Simulation summary

pristine (-111) facet of m-HfO2, Cl atom (in Cl5W; bonded to W; Cl-W 2.34 Å) of reacted WCl6 (split into Cl5W (on Hf and O) and Cl (on Hf)), surface concentration Γ = 0.76 nm⁻²
functional: r²SCAN ΔSCF on r²SCAN+rVV10 geometries
remark: its lab check passed, but had no case like this; other products may be lower; less sure, as electrons probably drifted into a level that the hole pulls down
Cl 2p3/2 BE (vs. E_vac of the adsorbate-free surface, one-point calibration to experiment): 203.73 eV